DFT results

H₂O(ads) on Ir(100); rev-vdW-DF2 (remark: this method missed its lab check); energy of adsorption (negative = exothermic) -0.56 eV
H₂O₂ adsorbed on the Mo(110) surface precovered with 12.5 × 10^14 CO/cm², supercell area of 1.12 nm²; optB88-vdW//rev-vdW-DF2 (remark: the same calculation in rev-vdW-DF2 missed its lab check on clean surfaces); energy of adsorption (negative = exothermic) -0.44 eV
C₂H₆(ads) on Rh(100); r2SCAN+rVV10//rev-vdW-DF2 (remark: the same calculation in rev-vdW-DF2 missed its lab check); energy of adsorption (negative = exothermic) -0.42 eV; formation energy referenced to gas-phase CH₄ and H₂ 0.38 eV
CH3CH(CH3)NCHCH3 adsorbed on Al-terminated Ni2Al3(10-11); rev-vdW-DF2 (remark: this method missed its lab check); energy of adsorption (negative = exothermic) -2.25 eV; formation energy referenced to gas-phase CH₄, NH₃ and H₂ 2.28 eV
CH₃CH(CH₃)OH on chd-precovered Ru(0001) (1.9 chd/nm²), 1.59 nm² cell, chd: 1,3-cyclohexadiene; optB88-vdW//rev-vdW-DF2 (remark: the same calculation in rev-vdW-DF2 missed its lab check on clean surfaces); energy of adsorption (negative = exothermic) -0.93 eV
MoI4 adsorbed on Si-terminated tetragonal MoSi2(112) precovered with 6.5 CH3 per nm², 1.24 nm² cell; r2SCAN+rVV10//rev-vdW-DF2 (remark: the same calculation in rev-vdW-DF2 missed its lab check on clean surfaces; the surface itself rearranges; the layer has a lower arrangement that the search missed; may include a further rebuilding of the surface); energy of adsorption (negative = exothermic) -0.53 eV
AsH₃ on anatase TiO₂(101) after fluorination to 5.2 terminal and 5.2 bridging F per nm², not dissociated, surface concentration 0.86E14 cm-2; r2SCAN+rVV10 (remark: not checked against measurements); adsorption energy, defined as E(adsorbate/surface) − E(surface) − E(free adsorbate) -0.22 eV
acetic acid vapor adsorbed on unpassivated Cu(110), not dissociated, surface concentration 0.93E14 cm-2; vdW-DF2 (remark: the same calculation in r2SCAN+rVV10 missed its lab check); adsorption energy, defined as E(adsorbate/surface) − E(surface) − E(free adsorbate) -0.50 eV